First-principles data

The (0001) intrinsic stacking fault with ...ABABCBCB... stacking in CdS (P6_3mc, No. 186) (2% biaxial tensile strain in the plane) was studied in r²SCAN (remark: not checked against measurements), where its fault energy per unit area equals 9.3 mJ/m². Within r2SCAN + Landauer transport, Ru in the Σ = 5 (310) symmetric tilt boundary of fcc Cu, tilt axis [001] (substitutional (Cu replaced), solute loading 1.24 atoms per nm²) (remark: this method missed its lab check on pure metals' clean boundaries; what a magnetic solute adds depends strongly on the functional; the functionals differ on the solute's moment; may not be converged) is found to have a spin-up RA product of 0.419 fΩ m² and an AR_↓ of 0.678 fΩ m². Within RPBE ΔSCF on r2SCAN+rVV10 geometries, a Se atom (bonded to Si and 2 Ni of the surface) of reacted H2Se (split into Se (on Ni and Si) and 2 × H (on Si)) on pristine NiSi(010) in the Pnma setting with b as the smallest lattice parameter (adsorbed at an areal density of 0.89/nm²) (remark: not checked against measurements; the thin slab distorts; the surface is metastable, as it has a lower form; other products may be lower) is found to have an EB(Se 3d5/2) + Φ(adsorbate-free surface) − EB(Se 3d5/2 of Se bonded to 2 H in gas-phase H2Se) of -4.09 eV. The N_S-Nb_Mo associate in molybdenite (MoS2) (P6_3/mmc, No. 194) (2H polytype, at the measured lattice, charge 0, Cs symmetry, local vibrational mode: the 3rd highest of 4) was studied in HSE06, where its harmonic frequency ω equals 546 cm⁻¹. Within PBEsol + SOC + Landauer transport, the N-terminated rock-salt TaN(111) / fcc Al(111) junction (listed from the bottom up, matched at 13:16 surface cells, strained by up to 0.4%, each crystal's close-packed rows turned from the last one's by 14°) (remark: the same calculation in r2SCAN missed its lab check on sharp joins of pure metals; an idealized interface) is found to have a RA product of 3.00 fΩ m², an average reflection probability for electrons incident from the lower TaN of 82.6 %, an average electron reflection coefficient, incident from the top Al of 81.5 % and a G/A (Landauer) of 0.2737 ×10¹⁵ S/m². Within HSE06 + Boltzmann transport with a constant mean free path, TaGe2 (P6222) (r2SCAN structure) (remark: not checked against measurements) is found to have a Δρ⊥/ρ0 (orbital, averaged over three axes, Bλ = 100 T·nm) of 1.4 %, a Δρ⊥/ρ0 (orbital, averaged over three axes, Bλ = 1000 T·nm) of 40 %, a longitudinal orbital MR (three-axis average, field × mean free path = 100 T nm) of 0.58 % and a longitudinal orbital MR (three-axis average, field × mean free path = 1000 T nm) of 14 %. Within HSE06 ΔSCF on r2SCAN+rVV10 geometries, an Al atom (bonded to C and 2 Cl, and to N of the surface) of intact adsorbed AlMeCl2 on (0001)-oriented β-Si3N4 with surface concentrations of 6.0 × 10¹⁴ NH2/cm² and 6.0 × 10¹⁴ NH/cm² (adsorbed at an areal density of 0.67/nm²) (remark: not checked against measurements) is found to have a core-level Al 2p3/2 binding-energy shift (relative to Al bonded to C and 2 Cl in gaseous AlMeCl2) of -3.59 eV. Within PBEsol, an anatase TiO2 supercell of 8 formula units with 1 Ti replaced by Sr and 2 H added interstitially (space group P2, lowest-energy configuration sampled, fully relaxed at zero pressure, a ≤ b in the parent anatase frame, single domain, strain held fixed, 0 K) (remark: the same calculation in r2SCAN+rVV10 missed its lab check) is found to have a mean zero-frequency dielectric permittivity ε(0) of 32.9, an εs along a of 36.8, a static dielectric constant along b of 36.8 and a static dielectric constant along c of 25.0. Within HSE06 on r2SCAN geometries, Mg interstitial in a-AlN (defect charge 0, energetically preferred site of each cell, arithmetic mean over cells) (remark: not checked against measurements; a learned potential made the glass) is found to have an E_sol (ref. free Mg atom) of -0.73 eV. host Zn-O bond close to the interface of an amorphous Al2O3 film on amorphous InGa3Zn2O8 (0.5 Å into the amorphous InGa3Zn2O8 from interface 2, total charge 0, reaction: among the atoms of Zn-O + H2O, a step that breaks O-Al, Al-O and O-H and forms In-O, O-Al and O-H) was studied in HSE06 (remark: one path at one site in one model; a more direct path may be much lower; not checked against measurements), where its ETS − E(site⁰) − E(H2O, gas) equals 0.88 eV. H interstitial in amorphous In-Ga-Zn-O (In:Ga:Zn = 3:1:2) (structure 1, 168 atoms per cell) was studied in HSE06 (remark: a learned potential made the glass; the activation energy is too high, to judge by measurements), where its Em (long-range, from the deepest site), q = +1 equals 1.09 eV. Within r2SCAN+rVV10, H2Se on am-SiO2 with a surface OH concentration of 4.1×10¹⁴ cm⁻² (0.69 intact molecules per nm²) (remark: one small patch, and a learned potential made the glass; the surface is metastable, as it has a lower form) is found to have a shortest O-H···Se hydrogen bond length, from surface H to acceptor Se of 2.38 Å and a largest Se-H bond length change, adsorbed minus free molecule of 0.004 Å. Within scalar-relativistic ωB97M-V, the palladium–tin neutral-atom pair in isolation (lowest-lying state found, measured from the free-atom dissociation limit) (remark: not checked against measurements) is found to have a V(r = 0.8 Å) of 638.0 eV, a V(r = 0.9 Å) of 401.1 eV, a V(r = 1 Å) of 258.5 eV, a V(r = 1.1 Å) of 168.6 eV, a V(r = 1.2 Å) of 109.6 eV and a V(r = 1.3 Å) of 70.36 eV. the breaking of the Si-N bond by NH2O⁻(aq) in SiN_x modeled as the cluster Si(NH2)2F-NHSiH3 (associative pathway, 3 additional explicit waters, etchant concentration 1 mol/L) was studied in LC-ωPBE-D3(BJ)/SMD//B3LYP-D4 (remark: this method missed its lab check), where its ΔG(separated reactants → adduct IM3) at 25 °C equals 4.7 kJ/mol, its ΔG(isolated reactants → H-transfer TS4) at 25 °C equals 29.6 kJ/mol, its relative Gibbs energy of intermediate 4 (adduct, 25 °C, separated reactants taken as zero) equals 28.7 kJ/mol and its Gibbs free energy of the product complex relative to the separated reactants at 25 °C equals -33.9 kJ/mol. Within HSE06 on r2SCAN geometries, a Ga atom (bonded to 5 O; 2.63 Å from the defect) at interstitial H (charge +1; as a hydroxyl; nearest metals In at 2.6 Å, Ga at 2.6 Å, In at 3.0 Å, Ga at 3.0 Å and Zn at 3.5 Å) in InGaZnO4 (amorphous, low density, 5.53 g/cm³) (remark: such values missed their lab check; a learned potential made the glass; includes a lasting rearrangement of the glass) is found to have a gallium-71 quadrupolar coupling C_Q of -18.7 MHz. An O atom (bonded to 2 In and 1 Ga at 1.89 to 2.12 Å) in In-Ga-Zn oxide (amorphous, 2:2:1 metal atomic ratio) (quenched structure 6, no defects) was studied in r²SCAN (remark: such values missed their lab check; a learned potential made the glass), where its nuclear quadrupole coupling constant C_Q of ¹⁷O equals 5.58 MHz and its asymmetry ηQ of the quadrupole coupling tensor equals 0.84. the CH2CH2OH/Ru(0001) adsorption system was studied in rev-vdW-DF2, where its minimum bond length from adsorbed-species carbon to surface ruthenium equals 2.18 Å, its minimum bond length from adsorbed-species hydrogen to surface ruthenium equals 1.97 Å, its minimum bond length from adsorbed-species oxygen to surface ruthenium equals 2.21 Å, its longest intra-adsorbate C-H bond length equals 1.16 Å, its C-C bond length of the adsorbed species equals 1.52 Å and its C-O bond length of the adsorbed species equals 1.46 Å. Within ωB97M-V without VV10//ωB97X-D3(BJ), gaseous HfCp2F (name: bis(cyclopentadienyl)fluorohafnium) (remark: not checked against measurements) is found to have a static isotropic electronic polarizability α_iso of 20.7 Å^3. Within RPBE on r2SCAN geometries, migration of the Ru interstitial in TiC (Fm-3m, No. 225) (remark: not checked against measurements) is found to have a 3D migration barrier of 1.28 eV and a transition-state solution energy of Ru, highest saddle, vs. elemental bulk Ru of 8.57 eV. Within optB88-vdW//rev-vdW-DF2, the reaction CO2* → CO* + O* on Si-terminated Mo5Si3(110) (remark: the same calculation in rev-vdW-DF2 missed its lab check) is found to have an energy barrier for the surface reaction from the adsorbed initial state of 0.48 eV and an energy of the activated complex relative to the reactant in the gas phase of -0.19 eV. A V_O center in monoclinic HfO2 (P2_1/c, No. 14) (charge -2, spin 1, on the O site with 4 Hf at a mean 2.20 Å, about C1 symmetry, nucleus: O with 4 Hf at 2.12 to 2.25 Å, 2.25 Å from the atom with the most spin) was studied in DD-PBE0 on HSE06 geometries (remark: the ground state is unsure), where its a_iso(¹⁷O) equals -5.72 MHz, its ¹⁷O anisotropic hfi parameter (A∥ − a)/2 equals -2.47 MHz, its oxygen-17 quadrupole coupling constant (QCC) equals -0.72 MHz and its spin density integrated over the atom's Voronoi cell equals 0.124 electrons. the gas-phase reaction Al(CH3CH(CH2)CH3)2F → Al(CH3CH(CH2)CH3)(CH3)F + CH3CHCH2 was studied in CCSD(T)//PBE0-D3(BJ) (remark: not checked against measurements), where its enthalpy change for the reaction at 298 K equals 75.4 kJ/mol. the TS for the homogeneous vapor-phase exchange of ligands that converts ZrCl4 and SiH(CH3)3 into ZrHCl3 and SiCl(CH3)3 (singlet PES) was studied in ωB97X-D3(BJ), where its bond-forming Si···Cl distance equals 2.39 Å and its Mayer bond order of the incipient Si···Cl bond equals 0.58. the gas-phase dissociative ionization e⁻ + SiMe2F → SiMeF⁺ + CH3 + 2 e⁻ was studied in r2SCAN-D4//ωB97X-D3(BJ) (remark: not checked against measurements), where its Eth (thermochemical, 0 K) equals 11.01 eV. Within rev-vdW-DF2//r2SCAN+rVV10, N2H4 adsorbed on 4H-SiC(0001), with one OH on each top Si atom (coverage 1.02 per nm², intact) (remark: not checked against measurements; an idealized termination) is found to have an adsorption energy (negative if bound) of -0.57 eV. Within r2SCAN+rVV10 on r2SCAN geometries, a single Zn impurity atom in a bond-switched amorphous SiO2 network at ordinary density (defect charge 0, energetically preferred site of each cell, arithmetic mean over cells) (remark: not checked against measurements; the glass is a bond-switching model) is found to have an E_sol vs. bulk Zn of 1.36 eV and an E_sol (ref. free Zn atom) of -0.33 eV. the gas-phase dissociation MoCpH(CO)⁻ → MoCp(CO) + H⁻ was studied in ωB97M-V//ωB97X-D3(BJ) (remark: not checked against measurements; a ground state's spin is unsure), where its ΔE of dissociation at 0 K equals 3.27 eV. Within transition-state theory on rev-vdW-DF2 on r2SCAN+rVV10 geometries, one H2 molecule in borosilicate glass with a 4:15 molar ratio of boron to silicon (model composition Si30B8O72) (remark: not checked against measurements; the glass is a bond-switching model; uncertain by an order of magnitude or more; a real film may be far more permeable; in some cells one of the path's saddles is unconfirmed, so the barrier may be too low) is found to have a decadic logarithm of the gas permeability coefficient in mol/(m s Pa), low-concentration limit, 25 °C, median of 5 model cells of -19.9, a decadic logarithm of the gas permeability coefficient in mol/(m s Pa), low-concentration limit, 200 °C, median of 5 model cells of -17.3, a decadic logarithm of the gas permeability coefficient in mol/(m s Pa), low-concentration limit, 400 °C, median of 5 model cells of -16.0 and a decadic logarithm of the gas permeability coefficient in mol/(m s Pa), low-concentration limit, 900 °C, median of 5 model cells of -14.5. V_Zr-V_Al divacancy in Zr4Al3 (P6/mmm, No. 191) was studied in PBEsol (remark: not checked against measurements), where its pairing energy (Al vacancy and Zr vacancy, positive if bound) equals 0.16 eV. An Al_i center in LiAl (Fd-3m, No. 227) was studied in PBEsol + defect scattering theory (remark: not checked against measurements; may not be converged with the cell's size; a host atom left its site as it relaxed; another form has nearly the same energy), where its specific residual resistivity (dilute limit) equals 38.3 μΩ cm per at.%. Within HSE06, an I_P center in InP (charge state +2) is found to have an I–In interatomic distance (4 closest In neighbours) of 3.01 Å and an I–In stretching force constant for the 4 nearest In neighbors of 1.5 eV/Å². Within ωB97M-V//ωB97X-D3(BJ), the gas-phase dissociation MoO2Cl2(py)⁻ → MoO2Cl(py) + Cl⁻ (py: pyridine) (remark: not checked against measurements) is found to have a ΔE of dissociation at 0 K of 1.90 eV.